Calculated properties

r²SCAN gives In3SeS4 (space group Cm) a magnetization M of 0.00 μB/atom.
r²SCAN gives La2Ga2Sb (space group R-3m) a magnetization M of 0.00 μB/atom.
r²SCAN gives PtCu7 (space group Fm-3m) a magnetization M of 0.00 μB/atom.
r²SCAN gives RbAgHfSeS2 (space group P21/m) a magnetization M of 0.00 μB/atom.